{"compound": "cubic hafnium phosphide (Hf3P4)", "space_group": "I-43d", "method": "DFT-r2SCAN", "ΔHf [eV atom⁻¹]": -1.10}
{"compound": "cubic Sc-Pt-Zn compound ScPt2Zn", "space_group": "Fm-3m", "method": "DFT-r2SCAN", "net magnetization [μB/atom]": 0.00}
{"compound": "trigonal NaErF4 (sodium erbium fluoride)", "space_group": "P3", "method": "DFT-r2SCAN", "V/N [Å³ per atom]": 11.6}
{"compound": "tetragonal Sc-Ga-Al compound ScGa2Al", "space_group": "P4/mmm", "system": "spin-orbit: if heavy", "method": "DFT-r2SCAN", "r2SCAN resistivity of a square wire of width 8 nm at 300 K, including any spin-orbit correction [micro-ohm cm]": 26.5}
{"compound": "rhombohedral Cd2CsLaS2Te2", "space_group": "R-3m", "method": "r2SCAN+rVV10", "rigidity modulus [GPa]": 15, "Young's modulus [GPa]": 39}
{"compound": "tetragonal AlF4H2K2Na", "space_group": "I4/mmm", "method": "r2SCAN+rVV10", "V/N [Å³ per atom]": 12.9}
{"compound": "orthorhombic niobium platinum germanide (NbPtGe)", "space_group": "Pnma", "system": "(012)-oriented surface", "method": "DFT-r2SCAN", "electron work function [eV]": 4.52}
{"compound": "tetragonal scandium palladium arsenide (ScPd5As)", "space_group": "P4/mmm", "method": "DFT-r2SCAN", "volumetric mass density [g/cc]": 9.66, "formation energy with respect to competing phases [meV atom⁻¹]": -25, "cohesive energy (E_coh) [eV atom⁻¹]": 4.65, "DOS at the Fermi level [per eV per atom]": 0.23}